Calculated properties

RbInO₂ (R3̄m, #166), -1.5% strain applied along the [0001] axis / DFT (PBEsol) / strain energy 1.834 meV per atom / uniaxial normal stress (compression negative) -2.312 GPa